Simulation summary

a free-standing α-Al₂O₃(0001) slab (corundum, R-3c) with 8 cation layers (hkl in the 4.8 × 4.8 × 13.0 Å cell setting, 2 HF/20 Å² adsorbed on each face) was studied in r²SCAN+rVV10 (remark: not checked against measurements; sensitive to the arrangement of H), where its mean bond length in cation layer 7 (counted from the face with the higher vacuum level) equals 1.901 Å and its mean bond length in cation layer 8 (counted from the face with the higher vacuum level) equals 1.827 Å. a substrate-free HfO₂ film with a thickness of 10 cation layers, cut parallel to the (101) plane of the polar Pca21 crystal (polar c axis, bare surfaces) was studied in r²SCAN+rVV10 (remark: not checked against measurements; it may have no barrier to the lower form; only metastable), where its mean bond length in cation layer 7 (counted from the polarization's positive face) equals 2.117 Å, its mean bond length in cation layer 8 (counted from the polarization's positive face) equals 2.123 Å, its mean bond length in cation layer 9 (counted from the polarization's positive face) equals 2.101 Å and its mean bond length in cation layer 10 (counted from the polarization's positive face) equals 2.063 Å. a free-standing (001) film of 12 cation layers cut from polar orthorhombic (Pca21) ZrO2 (polar axis c, bare, faces named by its polarization as cut) was studied in r²SCAN+rVV10 (remark: not checked against measurements; the film left that phase as it relaxed, and what it became depends on the search), where its mean bond length in cation layer 7 (counted from the polarization's positive face) equals 2.128 Å, its mean bond length in cation layer 8 (counted from the polarization's positive face) equals 2.128 Å, its mean bond length in cation layer 9 (counted from the polarization's positive face) equals 2.128 Å, its mean bond length in cation layer 10 (counted from the polarization's positive face) equals 2.129 Å, its mean bond length in cation layer 11 (counted from the polarization's positive face) equals 2.124 Å and its mean bond length in cation layer 12 (counted from the polarization's positive face) equals 2.082 Å. Within r²SCAN+rVV10, a substrate-free Hf₀.₅Zr₀.₅O₂ film with a thickness of 8 cation layers, cut parallel to the (011) plane of the polar Pca21 crystal ([001] polar axis, layer-by-layer Hf/Zr ordering, in-plane lattice vectors relaxed, as-cut reference areas, adsorbate-free, faces assigned by as-cut polarity) (remark: not checked against measurements; the film left that phase as it relaxed, and what it became depends on the search) is found to have a mean bond length in cation layer 7 (counted from the polarization's positive face) of 2.137 Å and a mean bond length in cation layer 8 (counted from the polarization's positive face) of 2.108 Å. a freestanding (001)-oriented rutile TiO₂ (P42/mnm) film 10 cation layers thick (both in-plane lattice parameters strained by -2%, bare faces) was studied in r²SCAN+rVV10 (remark: not checked against measurements), where its mean bond length in cation layer 7 (counted from the face with the higher vacuum level) equals 1.925 Å, its mean bond length in cation layer 8 (counted from the face with the higher vacuum level) equals 1.911 Å, its mean bond length in cation layer 9 (counted from the face with the higher vacuum level) equals 1.912 Å and its mean bond length in cation layer 10 (counted from the face with the higher vacuum level) equals 1.814 Å.